{"formula": "monoclinic HfO2", "sg": "P21/c", "case": "C on O's site next to interstitial H, on the O site with 4 Hf neighbours at a mean 2.20 Å, net spin 1 μB at charge -2 and 0 μB at charge -3", "xc": "DD-r2SCAN", "remark": "one charge is never the lowest (negative U); the pair isn't bound at some charges; the host also self-traps holes; such values missed their lab check", "full width at half maximum of the emission band at 0 K for hole capture at charge -3 [eV]": 0.50}
{"formula": "wurtzite ZnO", "sg": "P63mc", "case": "vacancy of O next to interstitial H, net spin 1 μB at charge +2 and 0 μB at charge +1, in a metastable form at charge +1", "xc": "HSE06", "remark": "one charge is never the lowest (negative U); the pair isn't bound at some charges; such values missed their lab check", "FWHM at 0 K of the luminescence from electron capture by a centre of charge +2 [eV]": 0.36}
{"formula": "alpha-quartz O2Si", "case": "complex of a carbon-on-oxygen substitution and a hydrogen interstitial defect, total magnetization (μB): 1 for q = 0, 0 for q = -1", "xc": "DD-r2SCAN", "remark": "such values missed their lab check", "FWHM at 0 K of the luminescence from electron capture by a centre of charge 0 [eV]": 0.68, "full width at half maximum of the emission band at 0 K for hole capture at charge -1 [eV]": 0.70}
{"formula": "rutile TiO2", "sg": "P42/mnm", "case": "Ag on Ti's site, net spin 1 μB at charge -2 and 0 μB at charge -3", "xc": "DD-r2SCAN", "remark": "depends on the cell's size; such values missed their lab check", "FWHM at 0 K of the luminescence from electron capture by a centre of charge -2 [eV]": 0.49}
{"formula": "diamond (C)", "case": "lattice vacancy, total magnetization (μB): 3 for q = -1, 2 for q = -2", "xc": "DD-r2SCAN", "remark": "such values missed their lab check", "FWHM at 0 K of the luminescence from electron capture by a centre of charge -1 [eV]": 0.21, "full width at half maximum of the emission band at 0 K for hole capture at charge -2 [eV]": 0.22}
{"formula": "wurtzite GaN", "sg": "P63mc", "case": "As on N's site next to a vacancy of Ga, net spin 0 μB at charge -1 and 1 μB at charge -2", "xc": "HSE06", "remark": "the same atoms are lower as another defect; one charge is never the lowest (negative U); such values missed their lab check", "full width at half maximum of the emission band at 0 K for hole capture at charge -2 [eV]": 0.36}
{"formula": "β-Si3N4", "sg": "P63/m", "case": "interstitial Ti, net spin 2 μB at charge 0 and 1 μB at charge -1, in a metastable form at charge 0", "xc": "DD-r2SCAN", "remark": "one charge is never the lowest (negative U); such values missed their lab check", "FWHM at 0 K of the luminescence from electron capture by a centre of charge 0 [eV]": 0.44, "full width at half maximum of the emission band at 0 K for hole capture at charge -1 [eV]": 0.52}
{"formula": "α-Al2O3", "sg": "R-3c", "case": "Ru on Al's site, net spin 1 μB at charge -4 and 0 μB at charge -5", "xc": "DD-r2SCAN", "remark": "one charge is never the lowest (negative U); an unsure charge correction; such values missed their lab check", "full width at half maximum of the emission band at 0 K for hole capture at charge -5 [eV]": 0.69}